DFT results

r2SCAN+U predicts that FeNpO₅Sr (C2/c, No. 15) has a formation energy of -2.73 eV/atom.

r2SCAN+U gives CeHg2Co3F12 (C2/m) a formation energy of -2.44 eV/atom.

r²SCAN gives AlIrLaZn (R3m, No. 160) a formation energy of -0.69 eV/atom.

r²SCAN gives Hf5Fe4Co (P4/mmm) a formation energy of -0.18 eV/atom.

r²SCAN gives BaRh2Si2 (I4/mmm) a formation energy of -0.94 eV/atom.

r²SCAN predicts that O₉RhSe₃ (Cc, No. 9) has a formation energy of -0.63 eV/atom.

r²SCAN predicts that Lu₃O₇Ta (Pnma, No. 62) has a formation energy of -3.65 eV/atom.

r²SCAN gives Zr4Ru3Zn (Pmmm) a formation energy of -0.60 eV/atom.

r²SCAN gives Li2Ag4P6O18·2H2O (P-1) a formation energy of -1.80 eV/atom.

r²SCAN gives Na₂O₆PbRh₂ (C2/m, No. 12) a formation energy of -1.27 eV/atom.

r2SCAN+rVV10 predicts that Rb3Sc3CrSe8 (R-3m) has a formation energy of -1.59 eV/atom.

r²SCAN predicts that Li₂O₄PbSr (I4̄2m, No. 121) has a formation energy of -1.95 eV/atom.